Simulation summary

Compound	Symmetry	System	Method	Heat of formation [eV atom⁻¹]	measured
tetragonal O3 Pb1 Th1	P4/mmm	-	r2SCAN	-1.34	-
rhombohedral H1 Pd1	R-3m	-	r2SCAN	-0.06	-
tetragonal O2 S1 Se1 Zr2	P4mm	-	r2SCAN	-2.68	-
β-PbO	Pbcm	-	PBEsol	-1.10	formation enthalpy = -215 kJ/mol (yellow)
cubic Ag2 Co1 F6 Li1	Fm-3m	no spin	r2SCAN+U	-1.98	-
tetragonal Bi1 Nb1 O4	I-4m2	-	r2SCAN	-2.16	-
monoclinic Mo1 Ta1 Te4	Pm	-	r2SCAN+rVV10	-0.34	-
trigonal As2 Mg2 Pb1	P-3m1	-	r2SCAN+rVV10	-0.55	-
triclinic Ca1 S16 Si4 Sr7	P1	-	r2SCAN	-1.81	-
GaSn8Ge	I-4	-	r2SCAN	0.03	-
orthorhombic Cd1 In1 Sr1	Pnma	-	r2SCAN	-0.52	-
tetragonal Ga1 Na1 Te2	I4/mcm	-	HSE06+D3	-0.72	-
rhombohedral Na1 Sn1 Te2	R-3m	-	PBE	-0.49	-
cubic Al1 Ge2 Nb12 Sb1	Fm-3	-	PBEsol	-0.29	-
trigonal Al1 Li1 P2 S6	P-31c	-	r2SCAN+rVV10	-0.78	-
hexagonal As1 Cu1 S1 Sr2	P6_3/mmc	-	HSE06	-1.49	-
tetragonal Ge1 Li2 Pb1 S4	I-42m	-	r2SCAN+rVV10	-0.96	-
ScRuP	P-62m	-	r2SCAN	-1.29	-
triclinic Cl1 Pb1 S1 Tl1	P-1	-	r2SCAN+rVV10	-0.87	-
orthorhombic Ca1 In2	Imma	-	r2SCAN	-0.53	-
MoBeB	I41md	-	r2SCAN	-0.37	-
Al3SiCN3	Pmn21	-	r2SCAN+D4	-1.32	-
ZrTcP	P-62m	-	r2SCAN	-1.16	-
trigonal Ag1 Bi2 Li1 Rh2	P-3m1	-	PBE	-0.14	-
tetragonal Ge1 Pt1 Zn1	P4_2/mmc	-	PBEsol	-0.38	-
hexagonal In1 Nb1 S2	P-6m2	-	r2SCAN+rVV10	-1.03	-
rhombohedral C5 Nb2 Sc6	R-3m	-	r2SCAN+rVV10	-0.69	-
orthorhombic Mn1 Ni3 O4	Cmmm	-	r2SCAN+U	-1.41	-
orthorhombic Hf2 O5 Pb1	Amm2	-	HSE06	-2.92	-
orthorhombic Mo3 Sc2 Si4	Pnma	-	r2SCAN	-0.74	-
orthorhombic Al1 F6 Li1 Na2	Pna2_1	-	r2SCAN+rVV10	-3.42	-
rhombohedral Ag2 Bi1 S4 Y1	R-3m	-	PBE	-0.77	-